Computed values

According to ωB97M-V/SMD//B3LYP-D4, the aqueous HO2⁻ etch step that breaks the Si-O bond of the SiO2 model cluster Si(OH)2F-OSiH3 but not the etchant's O-O bond (3 additional explicit water molecules, 1 M etchant, associative mechanism) (remark: this method missed its lab check) has a gas-phase electronic contribution to ΔG‡ at 25 °C of 61.9 kJ/mol, a continuum solvation component of the Gibbs free energy barrier at 25 °C of -2.1 kJ/mol, a zero-point component ΔE_ZPE of the Gibbs activation energy at 25 °C of -2.4 kJ/mol, a thermal enthalpy contribution to the Gibbs free energy of activation at 25 °C of -4.7 kJ/mol and a −TΔS contribution to ΔG‡ at 25 °C of 13.4 kJ/mol. According to ωB97M-V/SMD//B3LYP-D4, the aqueous cleavage of the Ge-Si bond of Ge(OSiH3)2(SiH3)-SiH3 (a cluster model of SiGe under its native oxide) by water (in neat water with 3 additional explicit waters, direct route without adduct formation) (remark: this method missed its lab check; ωB97M-V's barriers for Ge and SiGe are far above those from measured etch rates) has a gas-phase electronic contribution to ΔG‡ at 25 °C of 139.1 kJ/mol, a continuum solvation component of the Gibbs free energy barrier at 25 °C of -35.2 kJ/mol, a zero-point component ΔE_ZPE of the Gibbs activation energy at 25 °C of 4.0 kJ/mol, a thermal enthalpy contribution to the Gibbs free energy of activation at 25 °C of -3.3 kJ/mol and a −TΔS contribution to ΔG‡ at 25 °C of 53.2 kJ/mol. According to ωB97M-V/SMD//B3LYP-D4, the aqueous cleavage of the Si-Sb bond of SiH2(OH)-SbH2 (a cluster model of antimony-doped silicon) by HF2⁻ (3 additional explicit water molecules, 1 M etchant, associative mechanism) (remark: this method missed its lab check; the vibrations don't confirm a saddle) has a gas-phase electronic contribution to ΔG‡ at 25 °C of -63.4 kJ/mol, a continuum solvation component of the Gibbs free energy barrier at 25 °C of 52.8 kJ/mol, a zero-point component ΔE_ZPE of the Gibbs activation energy at 25 °C of 8.6 kJ/mol, a thermal enthalpy contribution to the Gibbs free energy of activation at 25 °C of 0.6 kJ/mol and a −TΔS contribution to ΔG‡ at 25 °C of 49.2 kJ/mol. According to ωB97M-V/SMD//B3LYP-D4, Si–Si scission by F⁻(aq) at Si(OH)F-Si in a Si(100) cluster model (edge site, H-terminated Si10 cage) (3 additional explicit water molecules, 1 M etchant, associative mechanism) (remark: this method missed its lab check) has a gas-phase electronic contribution to ΔG‡ at 25 °C of 24.5 kJ/mol, a continuum solvation component of the Gibbs free energy barrier at 25 °C of 13.1 kJ/mol, a zero-point component ΔE_ZPE of the Gibbs activation energy at 25 °C of -15.9 kJ/mol, a thermal enthalpy contribution to the Gibbs free energy of activation at 25 °C of -0.3 kJ/mol and a −TΔS contribution to ΔG‡ at 25 °C of -0.9 kJ/mol.